Calculated properties

## TaCr (space group P63/mmc)
r²SCAN results
DOS(EF): 0.63 per eV per atom

## Ni8MnY3 (space group R3m)
r²SCAN results
bulk modulus K: 134 GPa

## Zr3BBi (space group Cmcm)
r²SCAN results
bulk modulus K: 118 GPa

## La2PdScO6 (space group C2/m)
r²SCAN results
mean Bader charge on lanthanum atoms: 2.14 e
mean Bader charge on palladium atoms: 1.25 e
mean Bader charge on scandium atoms: 2.05 e
mean Bader charge on oxygen atoms: -1.26 e

## CuIrK2H6 (space group P-3m1)
r²SCAN results
conduction-band effective mass: 0.75 m_0

## PuPaP2 (space group R-3m)
r²SCAN results
bare intraband plasma frequency ħω_p: 2.23 eV
lowest bare plasma energy over all polarisations: 2.15 eV
lowest plasmon energy ħω_pl: 16.84 eV
solar absorptance αs (opaque): 55 %
visible light transmittance of a 10 nm film: 42 %
hyperbolic window width: 0.00 eV

## CaSbAsO6 (space group P-31c)
r²SCAN results
bulk modulus K: 120 GPa

## Ir2NiMn (space group I-4m2)
r²SCAN results
d ln μ/d ln V of the magnetic moment μ: 0.95
B: 253 GPa

## SnZn7La2 (space group P-4m2)
r²SCAN results
imaginary dielectric function ε2 (interband only) at 0.5 eV: 72
imaginary dielectric function ε2 (interband only) at 0.75 eV: 38
imaginary dielectric function ε2 (interband only) at 1 eV: 25
imaginary dielectric function ε2 (interband only) at 1.25 eV: 21
imaginary dielectric function ε2 (interband only) at 1.5 eV: 23
imaginary dielectric function ε2 (interband only) at 2 eV: 21

## Al3AgCu4 (space group Pmma)
r²SCAN results
intraband plasma frequency: 6.17 eV
RMS Fermi velocity: 9.35 ×10⁵ m/s
resistivity–mean free path product (ρλ): 12.9 ×10⁻¹⁶ Ω m²
ωp,min: 5.32 eV
largest principal plasma frequency: 7.12 eV
ρ × λ (best axis): 10.5 ×10⁻¹⁶ Ω m²

## Nb2Mg2AgO8 (space group P-1)
r²SCAN results
magnetic moment: 0.00 Bohr magnetons per atom

## C-type VP3O9 (space group Cc)
r²SCAN+U results
VB effective density of states at 300 K: 3e+20 per cm³
valence-band separation Ev1 − Ev2 within the VBM spin channel: 0.00 eV
energy distance to the opposite-spin VBM: 1.97 eV